Task: estimate the HSE06-D3(BJ)//r2SCAN+rVV10 result for the etch step (*O)2SiF2 + HF(g) + NH3(g) → (*O)SiF3 + *OH + NH3(g) (HF breaking the Si-O back bond, with NH3 as the proton's relay; once the site has reacted with 2 HF) on bare α-quartz SiO2(0001), closed by siloxane bridges (1.44 nm² cell) (remark: not checked against measurements).
Answer: combined adsorption energy E_ads of both molecules in the pre-reaction complex (negative if favourable) -1.03 eV, E(separated products) − E(separated reactants) -0.24 eV, overall reaction energy at the best site identified (reactants and products both separated) -0.50 eV and reaction energy ΔEr (free reactants to adsorbed products, desorption excluded) -1.03 eV

Task: estimate the HSE06-D3(BJ)//r2SCAN+rVV10 result for the etch step (*N)(*O)2Si(NH2) + HF(g) + NH3(g) → (*N)(*O)SiF(NH2) + *OH + NH3(g) (HF breaking the Si-O back bond, with NH3 as the proton's relay) on NH2/OH/NH-terminated a-Si2N2O (1.7, 3.4 and 3.4 groups/nm², respectively) (at the Si that starts bonded to O at 1.63, O at 1.64, N at 1.71 and N at 1.72 Å, whose 1.63 Å bond breaks, 1.18 nm² cell) (remark: not checked against measurements; a proton is already shared or passed in the adsorbed state; one patch of a glass that a learned potential made; one site of one small amorphous model; other bonds change too; the surface is metastable, as it has a lower form).
Answer: combined adsorption energy E_ads of both molecules in the pre-reaction complex (negative if favourable) -1.60 eV

Q: What does rev-vdW-DF2//r2SCAN+rVV10 give for the etch step (*N)2(*NH)Si(OH) + H2O(g) + H2O(g) → (*N)2Si(OH)2···*NH2 + H2O(g) (H2O adding across the Si-N back bond (to *NH), with a second H2O as the proton's relay) on a-Si3N4 with 4.3 NH2/nm² and 4.3 NH/nm² (at the Si that starts bonded to O at 1.64, N at 1.71, N at 1.79 and N at 1.86 Å, 1.16 nm² cell) (remark: not checked against measurements; one patch of a glass that a learned potential made; one site of one small amorphous model; the surface is metastable, as it has a lower form)?
A: The combined adsorption energy E_ads of both molecules in the pre-reaction complex (negative if favourable) is -1.32 eV.

Q: What does HSE06-D3(BJ)//r2SCAN+rVV10 give for the etch step (*Ge)(*GeH)(*Si)Si(OH) + HF(g) + H2O(g) → (*Ge)(*Si)SiF(OH) + *GeH2 + H2O(g) (HF breaking the Si-Ge dimer bond, with H2O as the proton's relay) on dimer-reconstructed (100) face of Si0.5Ge0.5 with OH bound to each dimer's silicon atom and H to its germanium partner, alternating sides along the row (at the Si that starts bonded to O at 1.66, Si at 2.36, Ge at 2.40 and Ge at 2.46 Å, whose 2.46 Å bond breaks, 1.22 nm² cell) (remark: not checked against measurements; one random arrangement of the alloy)?
A: The combined adsorption energy E_ads of both molecules in the pre-reaction complex (negative if favourable) is -1.22 eV and the E(separated products) − E(separated reactants) is -1.36 eV.